At the LDA on r2SCAN+rVV10 geometries level, a free-standing (001) film of 12 cation layers cut from polar orthorhombic (Pca21) ZrO2 (polar axis c, bare, faces named by its polarization as cut) (remark: not checked against measurements) shows a ΔE_bulk of the parent phase relative to the m-phase (P21/c) of 40.1 meV per cation. At the one-shot HSE06 on r2SCAN+rVV10 orbitals and geometries level, a substrate-free Hf₀.₅Zr₀.₅O₂ film 6 cation layers thick, cut parallel to the (110) plane of the tetragonal P42/nmc crystal (3.6 × 3.6 × 5.2 Å cell setting, Hf/Zr ordered in alternate layers, substitutional NH on 1 O site(s) per 26 Å² of each surface) (remark: not checked against measurements) shows a ΔE_bulk of the parent phase relative to the m-phase (P21/c) of 125.9 meV per cation. According to LDA on r2SCAN+rVV10 geometries, a free-standing (111) film of 5 cation layers cut from rhombohedral (R3) HfO2 (indexed on a 5.1 × 5.1 × 5.1 Å cell, with 1 × (F⁻ added on the positive face and O replaced by F on the negative face) per 44 Å² cell) (remark: not checked against measurements) has a ΔE_bulk of the parent phase relative to the m-phase (P21/c) of 182.9 meV per cation.